Simulation summary

A Zn atom (bonded to 4 O; 3.82 Å from the defect) at an O vacancy holding two H (charge +2; as one H on metal and a hydroxyl; the missing O was bonded to 3 In and 1 Ga; nearest metals Ga at 1.9 Å, In at 2.3 Å, In at 2.4 Å, In at 2.6 Å and In at 3.5 Å) in reduced-density amorphous InGaZnO₄ (ρ = 5.53 g cm⁻³) was studied in DFT (r2SCAN) (remark: such values missed their lab check; a learned potential made the glass; includes a lasting rearrangement of the glass; the sign means little, as η is near 1), where its quadrupole coupling C_Q of ⁶⁷Zn equals -42.6 MHz and its field-gradient asymmetry η equals 0.98.